Simulation summary

bare Mo(110), N atom (bonded to 2 C and Ta, and to Mo of the surface; one of 2 alike) of intact adsorbed Ta(NtBu)(NEt2)3, coverage 0.65 per nm² by RPBE ΔSCF on r2SCAN+rVV10 geometries (remark: not checked against measurements) -> core-level N 1s binding-energy shift (relative to N bonded to 2 C and Ta in gaseous Ta(NtBu)(NEt2)3, after adding the adsorbate-free surface's work function) -0.05 eV
zinc blende boron nitride, nearest-neighbor Mg_B–H_i pair, charge 0, atom: N with 3 B at 1.50 to 1.51 Å and 1 Mg at 1.82 Å, 1.8 Å from the defect by PBEsol ΔSCF on r2SCAN geometries (remark: such values missed their lab check) -> N 1s core-level shift relative to the perfect crystal -1.39 eV
(0001) face of beta-Si3N4 bearing 6.0 NH2 and 6.0 NH species per square nanometre, N atom (in C2H10N3Si; bonded to 2 C and Si) of the adsorbed product of the step N-SiH(NMe2)2* + N2H4 → N-SiH(NMe2)(NHNH2)* + HNMe2 (earlier: SiH(NMe2)3 binds at N-H and loses NMe2 as HNMe2), coverage 0.67 × 10¹⁴ cm⁻² by r2SCAN ΔSCF on r2SCAN+rVV10 geometries (remark: not checked against measurements; the product may have lower forms) -> ΔEB(N 1s) relative to gas-phase 3DMAS (N bound to 2 C and Si) -0.98 eV, initial-state N 1s binding-energy shift vs. N bound to 2 C and Si in gas-phase tris(dimethylamino)silane (TDMAS) -0.14 eV, relaxation contribution to the N 1s BE shift relative to N bonded to 2 C and Si in the free SiH(NMe2)3 molecule -0.84 eV
bare Ru(0001) slab, N atom (bonded to C and W, and to 2 Ru of the surface) of intact adsorbed W(NtBu)2(NMe2)2, coverage 0.63 × 10¹⁴ cm⁻² by r2SCAN ΔSCF on r2SCAN+rVV10 geometries (remark: not checked against measurements; partly dissociated, with a bond stretched by over 18%; at best metastable, as a reacted form is lower) -> core-level N 1s binding-energy shift (relative to N bonded to C and W in gaseous W(NtBu)2(NMe2)2, after adding the adsorbate-free surface's work function) 0.05 eV, initial-state part of the N 1s shift (relative to N bonded to C and W in gaseous W(NtBu)2(NMe2)2, after adding the adsorbate-free surface's work function) 2.47 eV, final-state (screening) part of the N 1s shift (relative to N bonded to C and W in gaseous W(NtBu)2(NMe2)2, after adding the adsorbate-free surface's work function) -2.42 eV
monoclinic hafnium oxide, nearest-neighbor Ba_Hf–N_O pair, charge -1, on the O site with 3 Hf at 2.04 to 2.14 Å, atom: N with 1 O at 1.50 Å, 3 Hf at 2.06 to 2.50 Å and 1 Ba at 2.66 Å, part of the defect by PBEsol ΔSCF on r2SCAN geometries (remark: such values missed their lab check) -> N 1s core-level shift with respect to N_O in the -1 charge state 2.47 eV
Si3N4 on polar-face Al0.25Ga0.75N, N atom (bonded to 1 N at 1.52 Å, 2 Si at 1.90 to 1.92 Å and 1 Ga at 2.13 Å; 0.0 Å from the defect's centre; 1.4 Å into the amorphous Si3N4 from the interface at the metal face (0001) of Al0.25Ga0.75N) at an N dangling bond (backed by two Si and one Ga) (charge +1; 1.4 Å into the amorphous Si3N4 from the interface at the metal face (0001) of Al0.25Ga0.75N) in a stack by r2SCAN ΔSCF on HSE06 geometries (remark: atoms' shifts narrowly missed their lab check; one small model of the interface) -> N 1s core-level shift relative to the same atom in the defect-free structure 1.85 eV
Al2SiO5-on-GaN heterostructure with (0001) substrate orientation, N atom (bonded to 1 Si at 1.71 Å and 3 Ga at 2.00 to 2.13 Å; bonded to the added Si; 1.5 Å into the GaN from the interface at the Ga face (0001) of GaN) at a Ga dangling bond (backed by three N) with Si in place of the Ga (charge +2; 1.4 Å into the GaN from the interface at the Ga face (0001) of GaN) in a stack by PBEsol ΔSCF on HSE06 geometries (remark: atoms' shifts narrowly missed their lab check; one small model of the interface) -> EB(N 1s) − ⟨EB⟩(N 1s inside defect-free GaN) 1.74 eV, initial-state (IS) core-level shift ΔEIS of N 1s, with the mean binding energy inside the defect-free GaN taken as zero 1.63 eV, final-state shift ΔE_fin(N 1s) relative to the defect-free GaN interior mean 0.11 eV
OH-terminated α-cristobalite SiO2(101) bearing 4.9 single Si–OH groups per square nanometer, N atom (in a molecule with no bond to the surface; bonded to C and W; one of 2 alike) of intact adsorbed W(NtBu)2(NMe2)2, coverage 0.61 × 10¹⁴ cm⁻² by HSE06 ΔSCF on r2SCAN+rVV10 geometries (remark: not checked against measurements) -> core-level N 1s binding-energy shift (relative to N bonded to C and W in gaseous W(NtBu)2(NMe2)2) 0.64 eV
wurtzite AlN in P63mc, Sc on Al's site next to Sc on Al's site, charge 0, atom: N with 4 Al at 1.91 to 1.94 Å and 1 Sc at 2.88 Å, 2.9 Å from the defect by HSE06 ΔSCF on r2SCAN geometries (remark: such values missed their lab check) -> N 1s core-level shift relative to the perfect crystal 0.30 eV
bare diamond(100), with symmetric dimers (2×1), N atom (in C4H12NSi; bonded to 2 C and Si) of reacted SiMe3(NMe2) (split into C4H12NSi (on C) and CH3 (on C)), coverage 0.99 per nm² by PBEsol ΔSCF on r2SCAN+rVV10 geometries (remark: not checked against measurements; other products may be lower) -> ΔBE(N 1s) vs. N bonded to 2 C and 1 Si in Me3SiNMe2(g) 0.36 eV
diamond-cubic Ge in Fd-3m, Bi on Ge's site next to N on Ge's site, at the measured lattice, charge 0, atom: N with 3 Ge at 1.95 to 1.96 Å, part of the defect by r2SCAN ΔSCF (remark: such values missed their lab check; one k-point can split like atoms by about 0.3 eV) -> N 1s core-level shift with respect to N_Ge in the -1 charge state 0.28 eV, N 1s BE shift due to initial-state effects, relative to the N-on-Ge defect at q = -1 0.28 eV, final-state contribution to the N 1s core-level shift relative to N on the Ge site in charge state -1 0.00 eV
OH-terminated m-ZrO2(-111) (4.5 bridging OH nm⁻²), N atom (in C9H24N3Zr; bonded to 2 C and Zr, and to Zr of the surface; one of 2 alike) of the adsorbed product of the step O-H* + Zr(NEtMe)4 → O-Zr(NEtMe)3* + HNEtMe, coverage 0.75 × 10¹⁴ cm⁻² by PBEsol ΔSCF on r2SCAN+rVV10 geometries (remark: not checked against measurements; the product may have lower forms) -> ΔEB(N 1s) relative to N bound to 2 C and Zr in TEMAZr vapor -0.19 eV
bare InP(110), N atom (in C6H18N3Sn; bonded to 2 C and Sn) of reacted Sn(NMe2)4 (split into C6H18N3Sn (on In) and C2H6N (on P)), coverage 0.68 per nm² by r2SCAN ΔSCF on r2SCAN+rVV10 geometries (remark: not checked against measurements; other products may be lower) -> N 1s core-level shift relative to N bonded to 2 C and Sn in gas-phase Sn(NMe2)4 -1.15 eV, initial-state contribution to the N 1s core-level shift relative to N bonded to 2 C and Sn in gas-phase Sn(NMe2)4 0.04 eV, final-state contribution to the N 1s core-level shift vs. N bonded to 2 C and Sn in gas-phase Sn(NMe2)4 -1.19 eV
Si3N4 on the polar faces of GaN, N atom (bonded to 1 H at 1.01 Å and 2 Si at 1.68 to 1.72 Å; 1.5 Å from the defect's centre; 4.8 Å into the amorphous Si3N4 from the interface at the Ga face (0001) of GaN) at an N vacancy (charge +3; 3.7 Å into the amorphous Si3N4 from the interface at the Ga face (0001) of GaN) in a stack by r2SCAN ΔSCF on HSE06 geometries (remark: atoms' shifts narrowly missed their lab check; one small model of the interface; includes a wider rearrangement of the stack; a bond of the stack has broken; a lower structure may be missing) -> N 1s core-level shift relative to the same atom in the defect-free structure 1.70 eV
SiO2 on polar-face Al0.25Ga0.75N, N atom (bonded to 1 Al at 1.88 Å and 3 Ga at 1.92 to 1.95 Å; 3.4 Å from the defect's centre; 3.9 Å into the Al0.25Ga0.75N from the interface at the metal face (0001) of Al0.25Ga0.75N) at a Ga dangling bond (backed by three N) with Si in place of the Ga (charge 0; 0.5 Å into the Al0.25Ga0.75N from the interface at the metal face (0001) of Al0.25Ga0.75N) in a stack by HSE06 ΔSCF (remark: atoms' shifts narrowly missed their lab check; one small model of the interface) -> EB(N 1s) − ⟨EB⟩(N 1s inside defect-free Al0.25Ga0.75N) -0.10 eV
(2×1)-reconstructed Si(100) surface with one Si–OH and one Si–H per dimer, all Si–OH on the same side of the row, N atom (in a molecule with no bond to the surface; bonded to 3 C; accepting an H bond from O) of intact adsorbed NMe3, coverage 0.85 × 10¹⁴ cm⁻² by PBEsol ΔSCF on r2SCAN+rVV10 geometries (remark: not checked against measurements; the surface is metastable, as it has a lower form) -> core-level N 1s binding-energy shift (relative to N bonded to 3 C in gaseous NMe3) -0.24 eV
Si4O5N2/Si(001) stack, N atom (bonded to 3 Si at 1.74 to 1.85 Å; 3.0 Å from the defect's centre; 2.0 Å into the amorphous Si4O5N2 from the interface) at an N vacancy (charge +1; 1.6 Å into the amorphous Si4O5N2 from the interface) in a stack by PBEsol ΔSCF on HSE06 geometries (remark: atoms' shifts narrowly missed their lab check; one small model of the interface) -> N 1s core-level shift relative to the same atom in the defect-free structure 0.18 eV, initial-state contribution to the N 1s core-level shift relative to the same atom without the defect 0.27 eV, screening part of the defect-induced N 1s core-level shift (same atom, with vs. without the defect) -0.09 eV
bare Pd(111) slab, N atom (in C6H18N3Ti; bonded to 2 C and Ti, and to Pd of the surface; one of 2 alike) of the adsorbed product of the step Ti(NMe2)4 → Ti(NMe2)3* + NMe2*, coverage 0.95 × 10¹⁴ cm⁻² by PBEsol ΔSCF on r2SCAN+rVV10 geometries (remark: not checked against measurements; the product may have lower forms) -> N 1s BE shift vs. N bonded to 2 C and Ti in Ti(NMe2)4(g) (adsorbate-free surface WF added) 0.64 eV
orthorhombic-phase Hf0.5Zr0.5O2 with TiN(111) top and bottom electrodes, N atom (bonded to 6 Ti at 2.13 to 2.17 Å; 3.0 Å from the defect's centre; 3.5 Å into the electrode from the electrode's outer plane that the polarization points towards) at O on N's site (3.5 Å into the electrode from the electrode's outer plane that the polarization points towards) in a stack by LAK ΔSCF on r2SCAN geometries (remark: atoms' shifts narrowly missed their lab check; one small model of the interface; the stack's own moments are left out) -> N 1s core-level shift relative to the same atom in the defect-free structure 0.05 eV
bare Cu(100) slab, N atom (bonded to 2 C and Hf, and to Cu of the surface; one of 3 alike) of intact adsorbed HfCp(NMe2)3, coverage 0.99 × 10¹⁴ cm⁻² by r2SCAN ΔSCF on r2SCAN+rVV10 geometries (remark: not checked against measurements) -> core-level N 1s binding-energy shift (relative to N bonded to 2 C and Hf in gaseous HfCp(NMe2)3, a mean over 3 such atoms, after adding the adsorbate-free surface's work function) 0.49 eV, initial-state part of the N 1s shift (relative to N bonded to 2 C and Hf in gaseous HfCp(NMe2)3, a mean over 3 such atoms, after adding the adsorbate-free surface's work function) 2.62 eV, final-state (screening) part of the N 1s shift (relative to N bonded to 2 C and Hf in gaseous HfCp(NMe2)3, a mean over 3 such atoms, after adding the adsorbate-free surface's work function) -2.13 eV
hydroxylated wurtzite ZnO(0001) (5.6 bridging OH/nm²), N atom (bonded to 2 H and N, and to Zn of the surface; donating an H bond to O; one of 2 alike) of intact adsorbed N2H4, coverage 0.92 × 10¹⁴ cm⁻² by HSE06 ΔSCF on r2SCAN+rVV10 geometries (remark: not checked against measurements; the slab has an unscreened polarization field; a bond of the surface opens) -> ΔEB(N 1s) relative to N coordinated by 2 H and one N in N2H4 gas -1.73 eV
bare C54-TiSi2(001), N atom (bonded to 2 C and Ta; N-C 1.45 Å, N-Ta 1.98 Å) of intact adsorbed Ta(NMe2)5, coverage 0.64 per nm² by PBEsol ΔSCF on r2SCAN+rVV10 geometries (remark: not checked against measurements; the thin slab distorts; the surface is metastable, as it has a lower form; at best metastable, as a reacted form is lower; the hole is probably overscreened in this small cell; a charge-transfer final state, so the main line may lie higher) -> core-level N 1s binding-energy shift (relative to N bonded to 2 C and Ta in gaseous Ta(NMe2)5, 1.45, 1.45 and 1.98 Å from its heavy neighbours, after adding the adsorbate-free surface's work function) -0.12 eV
Al2O3-on-GaN heterostructure with (0001) substrate orientation, N atom (bonded to 3 Ga at 1.87 to 1.90 Å; 2.0 Å from the defect's centre; 4.1 Å into the GaN from the interface at the Ga face (0001) of GaN) at a Ga vacancy (charge +3; 3.4 Å into the GaN from the interface at the Ga face (0001) of GaN) in a stack by HSE06 ΔSCF (remark: atoms' shifts narrowly missed their lab check; one small model of the interface; the glass has partly ordered; includes a wider rearrangement of the stack; atoms move off their sites) -> N 1s core-level shift relative to the same atom in the defect-free structure -0.77 eV
hydroxyl-terminated α-Al2O3(0001) at a bridging OH coverage of 15.3 nm⁻², N atom (bonded to 2 C and Ta; accepting an H bond from O; one of 3 alike) of intact adsorbed Ta(NtBu)(NMe2)3, coverage 0.73 × 10¹⁴ cm⁻² by PBEsol ΔSCF on r2SCAN+rVV10 geometries (remark: not checked against measurements) -> core-level N 1s binding-energy shift (relative to N bonded to 2 C and Ta in gaseous Ta(NtBu)(NMe2)3) -0.85 eV